triclinic K2VSe2S (P-1); r2SCAN+rVV10; hole effective mass at 4° from the a axis 3.1 m₀; effective mass of holes in a direction inclined at 18° to [01−1] 16 m₀; effective mass of holes in a direction inclined at 11° to [1−1−1] 22 m₀
monoclinic Na2SrThS4 (P2/m); r2SCAN+rVV10; effective mass of holes in a direction inclined at 5° to [101] 0.84 m₀; hole mass along the b-axis 3.3 m₀; effective mass of holes in a direction inclined at 7° to [10−1] 8.9 m₀
FrTiBr3 (C2/m); r2SCAN+U+rVV10; hole effective mass along a 7.5 m₀; hole mass along the b-axis 22 m₀
orthorhombic MnSO3·3H2O (P2_12_12_1); r2SCAN+U+rVV10; c-axis hole effective mass 24 m₀; hole mass along the b-axis 44 m₀
monoclinic Rb2Sr2IrO6 (C2/m); r2SCAN; hole effective mass along a 2.8 m₀; effective hole mass along the ab-plane normal 47 m₀
tetragonal ZnTiN2 (zinc titanium nitride) (I-42d); r2SCAN; in-plane (ab) hole effective mass 1.0 m₀; c-axis hole effective mass 1.4 m₀
monoclinic C6H2NF5 (Cc); r2SCAN+rVV10; effective mass of holes in a direction inclined at 3° to [101] 3.0 m₀; hole mass along the b-axis 13 m₀; effective mass of holes in a direction inclined at 16° to [10−1] 35 m₀
monoclinic TiV3O8 (Cc); r2SCAN+U; hole mass along the b-axis 2.0 m₀; hole effective mass along a 3.2 m₀
monoclinic C8H12Cl2N6O4 (C2/c); r2SCAN+rVV10; c-axis hole effective mass 3.7 m₀; hole mass along the b-axis 3.8 m₀
monoclinic Sc2Se2S (C2/m); r2SCAN; effective mass of holes at 7° to the ab-plane normal 0.44 m₀; hole mass along the b-axis 0.65 m₀; hole effective mass at 7° from the a axis 0.78 m₀
CdFe3(CO3)4 (P1); r2SCAN+U; hole effective mass mh* at 3° from [010] 42 m₀
monoclinic BaHfGe2O7 (C2); r2SCAN; effective mass of holes in a direction inclined at 12° to [101] 1.4 m₀; hole mass along the b-axis 2.4 m₀; effective mass of holes in a direction inclined at 12° to [10−1] 11 m₀
K(NH3)2Cl (C2/c); r2SCAN+rVV10; effective mass of holes at 12° to the ab-plane normal 4.8 m₀; hole mass along the b-axis 6.3 m₀; hole effective mass at 12° from the a axis 11 m₀
C15H20O4S (P-1); r2SCAN+rVV10; hole effective mass at 10° from the a axis 8.5 m₀
monoclinic Zn3GeF8 (Cm); r2SCAN; hole mass along the b-axis 1.9 m₀; c-axis hole effective mass 2.1 m₀
triclinic C16H10BrFO (P-1); r2SCAN+rVV10; effective mass of holes in a direction inclined at 3° to [101] 4.2 m₀; effective mass of holes in a direction inclined at 3° to [110] 27 m₀; effective mass of holes in a direction inclined at 22° to [1−1−1] 39 m₀
Na2PuBr2Cl4 (C2/m); r2SCAN+rVV10; hole mass along the b-axis 1.1 m₀; hole effective mass at 3° from the a axis 1.9 m₀; effective mass of holes at 3° to the ab-plane normal 17 m₀
orthorhombic KLuMo2O8 (potassium lutetium double molybdate) (Pbcn); r2SCAN; c-axis hole effective mass 2.1 m₀; hole effective mass along a 2.4 m₀
monoclinic Li4ScSbO6 (C2); r2SCAN; effective mass of holes in a direction inclined at 9° to [101] 1.4 m₀; effective mass of holes in a direction inclined at 8° to [10−1] 5.0 m₀; hole mass along the b-axis 9.8 m₀
TlFeCl4 (P21/m); r2SCAN+U+rVV10; mh* (9° from c) 2.4 m₀; hole mass 9° off the bc-plane normal 3.7 m₀; hole mass along the b-axis 5.2 m₀
orthorhombic Sr6Ir(CN2)2N3 (P2_12_12); r2SCAN; hole effective mass along a 5.3 m₀; c-axis hole effective mass 43 m₀
monoclinic Li2Cu2PaTe4 (C2/m); r2SCAN+rVV10; hole mass along the b-axis 0.42 m₀; c-axis hole effective mass 0.58 m₀; hole effective mass along a* 31 m₀
SeO2 (P41212); r2SCAN; in-plane (ab) hole effective mass 3.7 m₀; c-axis hole effective mass 2.8 m₀
C5H11NO (Fdd2); r2SCAN+rVV10; hole mass along the b-axis 2.9 m₀; c-axis hole effective mass 2.9 m₀; hole effective mass along a 5.2 m₀